{"formula": "alpha-alumina", "sg": "R-3c, #167", "case": "point defect Au_Al, charge -1, spin 1/2, about C1 symmetry, nucleus: O with 3 Al at 1.80 to 1.94 Å and 1 Au at 2.05 Å, 2.05 Å from the atom with the most spin", "xc": "PBEsol on HSE06 geometries", "remark": "the sign means little, as η is near 1", "¹⁷O quadrupolar coupling constant CQ [MHz]": 2.74}
{"formula": "monoclinic HfO2", "sg": "P21/c", "case": "Sn on Hf's site next to Ti on Hf's site, charge +1, spin 1/2, about C1 symmetry, nucleus: O with 3 Hf at 2.03 to 2.15 Å, 2.72 Å from the atom with the most spin", "xc": "r²SCAN on HSE06 geometries", "¹⁷O quadrupolar coupling constant CQ [MHz]": 0.95, "Voronoi spin population of the atom [electrons]": 0.056}
{"formula": "monoclinic ZrO2", "sg": "P21/c", "case": "Rh on Zr's site, charge +1, spin 1, about C1 symmetry, nucleus: O with 1 Rh at 1.82 Å and 2 Zr at 2.37 to 2.43 Å, 1.82 Å from the atom with the most spin", "xc": "r²SCAN on HSE06 geometries", "¹⁷O quadrupolar coupling constant CQ [MHz]": 2.77, "Voronoi spin population of the atom [electrons]": 0.490}
{"formula": "alpha-quartz silica", "sg": "P3221, #154", "case": "point defect Ir_Si, charge -2, spin 1/2, about C1 symmetry, nucleus: O with 1 Si at 1.58 Å and 1 Ir at 2.05 Å, part of the defect, 2.05 Å from the atom with the most spin", "xc": "HSE", "remark": "the sign means little, as η is near 1", "¹⁷O quadrupolar coupling constant CQ [MHz]": -3.69, "EFG asymmetry parameter η": 1}